When As substituting for one Co atom at a depth of 2.1 Å in Al/Co-terminated CoAl(110) is calculated with rev-vdW-DF2 (remark: metastable, as a structure with a displaced host atom lies over 1 eV lower), the As z-coordinate relative to the top atoms of the clean slab (positive towards vacuum) is -1.57 Å, the off-center displacement of As is 0.61 Å, the shortest d(As–Co) is 2.39 Å, the shortest d(As–Al) is 2.54 Å, the Bader charge of the arsenic atom is -1.06 e and the maximum relaxation distance of any host atom is 0.67 Å. We ran harmonic transition-state theory on optB88-vdW//rev-vdW-DF2 on the reaction ScCpCl* → Sc(Cp)* + Cl* on Al/Sc-terminated Al3Sc(111) (remark: the same calculation in rev-vdW-DF2 missed its lab check on barriers; the saddle has no imaginary mode on a rigid slab) and found that its base-10 logarithm of the forward reaction rate constant in s⁻¹ at 200 °C is 4.4, its base-10 logarithm of the forward reaction rate constant in s⁻¹ at 300 °C is 5.8, its base-10 logarithm of the forward reaction rate constant in s⁻¹ at 400 °C is 6.8 and its common logarithm of the rate constant of the back reaction in s⁻¹ per site, at 300 °C and unit coverages is 12.2. We ran r2SCAN on an In atom (bonded to 5 O; to 4 O without the defect; 3.37 Å from the defect) at an O vacancy (charge +2; the missing O was bonded to 2 In and 1 Zn; nearest metals In at 2.2 Å, Zn at 2.5 Å, Ga at 2.9 Å, In at 3.4 Å and Zn at 3.5 Å) in amorphous InGaZnO4 (cooled at 3 K/ps) (remark: not checked against measurements; a learned potential made the glass; without the cell's charged background, about 0.2 eV higher per unit of positive charge; with the core hole its sign may differ) and found that its initial-state contribution to the In 1s binding energy shift from the average over In atoms in the defect-free film is 0.42 eV and its In 1s binding energy shift without final-state effects, relative to the same atom in the absence of the defect is 0.48 eV. We ran PBEsol ΔSCF on r²SCAN+rVV10 geometries on an N atom (bonded to 3 C; one of 2 alike) of intact adsorbed 1,3-dimethylimidazol-2-ylidene on dried amorphous SiO2, with strained, exposed Si and 1.4 free OH per nm² (coverage 0.69 per nm²) (remark: its lab check passed, but had no case like this; one small patch, and a learned potential made the glass; the surface is metastable, as it has a lower form) and found that its binding energy E_b of the nitrogen 1s level with respect to the vacuum level of the surface without adsorbates (calibrated to one measured line) is 407.52 eV. We ran r2SCAN on an O atom (bonded to 2 In, 1 Ga and 1 Zn; to 1 In, 1 Ga and 1 Zn without the defect; 3.67 Å from the defect) at interstitial H (charge -1; as a hydroxyl; nearest metals Ga at 2.4 Å, In at 2.8 Å, In at 2.9 Å, In at 3.1 Å and Ga at 3.1 Å) in amorphous In-Ga-Zn oxide (In:Ga:Zn = 3:2:1) (remark: not checked against measurements; a learned potential made the glass; metals trap two of the electrons, and in HSE06 such forms are almost never as stable as charge +1; includes a lasting rearrangement of the glass; without the cell's charged background, about 0.2 eV higher per unit of positive charge; with the core hole its sign may differ) and found that its initial-state contribution to the O 1s binding energy shift from the average over O atoms in the defect-free film is -0.39 eV and its O 1s binding energy shift without final-state effects, relative to the same atom in the absence of the defect is -0.23 eV. We ran DD-PBE0 on an interstitial O2 molecule in amorphous In-Ga-Zn oxide (In:Ga:Zn = 2:1:2) (at a site beside a void where it rests at charge 0 as a triplet O2 molecule, with O bonded to Zn at 2.35 Å, and O bonded to In at 2.56 Å) (remark: a learned potential made the glass; not checked against measurements, and a related check on crystals missed; one site in one model) and found that its effective correlation energy U_eff is 0.17 eV. When the aqueous cleavage of the Zn-O bond of Zn(OH)(H2O)2-OZn(OH)(H2O)2 (a cluster model of an oxide of In, Ga, Zn or Sn, such as IGZO or ITO) by HF2⁻ with NH4⁺ (3 further explicit waters, etchant at 1 mol/L, its parts already together, a path on which the metal first binds the new group) is calculated with PBE0-D3(BJ)/SMD//B3LYP-D4 (remark: this method missed its lab check; the change with temperature is unreliable; the metal has fewer neighbors than in many solids, so may react far more easily than its film; the metal may hold too few waters; ωB97M-V's barriers on metals are below measured ones; forms with a further bridge, which can be much lower, were left out), the common logarithm of the transition-state theory (TST) rate per bond per second with 1 molar pre-associated etchant at 80 °C is 7.1. We ran scalar-relativistic CCSD(T) on an isolated H⁰–He⁰ atom pair (lowest state found, E(AB) − E(A) − E(B)) (remark: not checked against measurements) and found that its interaction potential at an internuclear distance of 1.2 Å is 1.141 eV, its interaction potential at an internuclear distance of 1.3 Å is 0.853 eV, its interaction potential at an internuclear distance of 1.4 Å is 0.633 eV, its interaction potential at an internuclear distance of 1.5 Å is 0.467 eV, its interaction potential at an internuclear distance of 1.6 Å is 0.343 eV and its interaction potential at an internuclear distance of 1.8 Å is 0.180 eV. We ran r²SCAN on r²SCAN+rVV10 geometries on yttrium replacing hafnium paired with a vacancy of oxygen at the 180-degree domain wall on (010) in polar orthorhombic (Pca21) HfO₂ (with tetragonal displacements inverted across the wall and no slip of the polar layers, giving local Pbca order, defect associate of charge +1 occupying (0, 0, 0) and (0.25, -0.25, 0.25) in reduced coordinates of the nonpolar parent, 3-fold oxygen site, 53 Å² of wall per associate, wall motion taking oxygen across the cation plane) (remark: not checked against measurements; uncorrected for its images' field, which can attract the wall) and found that its energy barrier for the domain wall to step through the defect in the easier direction is 0.982 eV, its migration barrier for the domain-wall step through the defect, harder direction is 1.073 eV, its overall energy barrier for the domain wall to pass the defect, easier direction is 1.043 eV and its ΔE_barrier for the DW to pass the defect, overall, harder direction is 1.073 eV. When As at a substitutional site next to N at an interstitial site in Si-I (lowest-energy configuration for each charge state) is calculated with DD-r²SCAN (remark: the pair may not be bound), the lowest principal value of the force dipole tensor at defect charge q = +2, Fermi level at the top of the valence band (positive when it dilates the crystal) is -7.5 eV, the middle principal elastic dipole moment at charge +2, Fermi level at VBM (sign convention: positive expands the crystal) is 7.4 eV and the most positive principal value of the elastic dipole tensor for charge state +2, Fermi level pinned at the VBM (positive for an expansive defect) is 15.4 eV. We ran r2SCAN on an O atom (bonded to 1 In, 2 Ga and 1 Zn; 2.75 Å from the defect) at an O vacancy (charge 0; the missing O was bonded to 2 In and 1 Ga; nearest metals Ga at 1.6 Å, In at 1.9 Å, In at 2.6 Å, Zn at 2.7 Å and Zn at 2.9 Å) in amorphous In-Ga-Zn oxide (In:Ga:Zn = 2:1:1) (remark: not checked against measurements; a learned potential made the glass; with the core hole its sign may differ) and found that its initial-state contribution to the O 1s binding energy shift from the average over O atoms in the defect-free film is 0.64 eV and its O 1s binding energy shift without final-state effects, relative to the same atom in the absence of the defect is -0.04 eV. When SiCl4 adsorbed on bare Ti(0001) (coverage 0.84 per nm², intact) is calculated with r²SCAN+rVV10 (remark: the slab's magnetism is unchecked; the slab's magnetism is probably much exaggerated; at best metastable, as a reacted form is lower in r2SCAN+rVV10; some Bader basins are ill defined), the Bader charge on the adsorbate (net, positive for electron loss) is -0.22 e.